At the HSE level, the (100) surface of In3GaAl2N6 (C2) (5.0 Å film) shows an E_vac − E_CBM of 3.91 eV.
At the r²SCAN level, a Pt(Cu) center in Cu2GeHgSSe3 (Cm, #8) (1 out of 8) shows a calculated E_LUMO − E_HOMO of 0.000 eV.
According to GGA-PBEsol, C4Hf2MoN4Ta2Zr3 (C2/m, #12) has a volume of 11.4 Å³/atom.
At the r²SCAN level, Ag3CsTe2 (C2/m, #12) shows a modulus of rigidity (Hill average) of 6.32 GPa, an aggregate Young's modulus Y (VRH) of 16.06 GPa, a polycrystalline Poisson's ratio ν (Hill average) of 0.270, a longitudinal wave velocity of the polycrystalline aggregate of 2.005 km s⁻¹, an isotropic aggregate VS of 1.125 km s⁻¹ and a Debye temperature from elastic constants of 109.5 K.
At the GGA-PBEsol level, Ag4As3Ba2Sn (P-4m2, #115) shows a calculated energy gap of 0.00 eV.
According to DFT-LDA, a S(i) (q = 0) center in ordered SnS1.25Te0.75 (P3m1, #156) (calculated in a cell of 36 atoms) has a DOS within ~0.4 eV of EF of 0.252 states/eV per atom.
At the MACE-MPA-0+D3(BJ) (machine-learned potential) level, a V(O) (q = 0) center (next to 2 Ga) in Ba2GaNbO6 (P4/mmm, #123) (30-site supercell, all Δμ = 0 relative to the elemental phases) shows a defect formation energy of 3.93 eV.
According to BEEF-vdW, the (1 1 0) Ru4V5W surface (P4/mmm, #123) (6.3 Å thick film) has a DOS within ~0.2 eV of EF of 1.004 states/eV per atom.
At the PET-OMat-S+D3(BJ) (machine-learned potential) level, a two-dimensional crystal of Ga6S2SeTe3 (Cm, #8) (1-layer slab) shows a cleavage energy of 0.27 J/m².
At the r²SCAN level, the (11-20) Cd3MgSTe3 surface (P3m1, #156) (8.9 Å thick film) shows a valence band maximum below the vacuum level of 5.72 eV.
According to GGA-PBEsol, the (11-20) CuNiYZn surface (R3m, #160) (4.1 Å thick film) has a calculated energy gap of 0.00 eV.
At the rev-vdW-DF2 level, a V(W) (q = 0) center in ordered W0.5Mo2.5Al (P-4m2, #115) (calculated in a cell of 32 atoms) shows a DOS within ~0.4 eV of EF of 0.548 states/eV per atom.
According to GGA-PBEsol, a Ge(Sn) center in Hf5Sb2Sn (C2/c, #15) (1 out of 4) has an energy of substitution of -0.88 eV.
At the GGA-PBEsol level, an As(Ge) center in GeSi3VW (P4mm, #99) (1 out of 4) shows a DOS within ~0.4 eV of EF of 0.305 states/eV per atom.
At the r²SCAN level, RuPt5 (P4/mmm) shows a formation energy from the elements of -0.01 eV per atom.
According to DSH, Cd substituting for B in CaB2N4H16 (C2/m) (1 in 6) has a calculated E_LUMO − E_HOMO of 4.454 eV, a total spin moment ms of the cell of 1 μB and a maximum site-projected spin moment of 0.204 μB.